Computed values

beta-Si3N4 (space group P63/m), interstitial C, charge -1, spin 1/2, about Cs symmetry, nucleus: N with 1 C at 1.47 Å and 1 Si at 1.90 Å, part of the defect and with the most spin / PBEsol on HSE06 geometries / isotropic hyperfine parameter A_iso of ¹⁴N: 17.9 MHz / nitrogen-14 anisotropic hyperfine parameter (A∥ − a)/2: 35.9 MHz / quadrupolar coupling constant CQ for nitrogen-14: -4.77 MHz / Voronoi spin population of the atom: 0.739 electrons
wurtzite AlN (space group #186), interstitial oxygen atom (Oᵢ), charge -1, spin 1/2, about Cs symmetry, nucleus: N with 4 Al at 1.77 to 2.05 Å and 1 O at 2.03 Å, with the most spin / HSE06 hybrid DFT (remark: this charge is never the stable one) / isotropic hyperfine parameter A_iso of ¹⁴N: 22.3 MHz / nitrogen-14 anisotropic hyperfine parameter (A∥ − a)/2: 32.3 MHz / quadrupolar coupling constant CQ for nitrogen-14: 3.86 MHz / electric field gradient asymmetry parameter: 0.07 / Voronoi spin population of the atom: 0.590 electrons / s-projected spin magnetization within the atom's PAW sphere: 0.016 electrons
Si2N2O (space group Cmc21), vacancy of O, charge -1, spin 1/2, about C1 symmetry, nucleus: N with 3 Si at 1.71 to 1.84 Å, 1.84 Å from the atom with the most spin / DD-PBE0 on HSE06 geometries / isotropic hyperfine parameter A_iso of ¹⁴N: 29.4 MHz / nitrogen-14 anisotropic hyperfine parameter (A∥ − a)/2: 1.24 MHz / quadrupolar coupling constant CQ for nitrogen-14: -2.30 MHz / Voronoi spin population of the atom: 0.041 electrons
wurtzite GaN (space group #186), interstitial iron atom (Feᵢ), charge +2, spin 2, about Cs symmetry, nucleus: N with 1 Fe at 1.93 Å and 4 Ga at 1.99 to 2.20 Å, 1.93 Å from the atom with the most spin / r2SCAN on HSE06 geometries (remark: in a test radical the isotropic part was over 25% off the all-electron value) / isotropic hyperfine parameter A_iso of ¹⁴N: 6.58 MHz / nitrogen-14 anisotropic hyperfine parameter (A∥ − a)/2: 0.16 MHz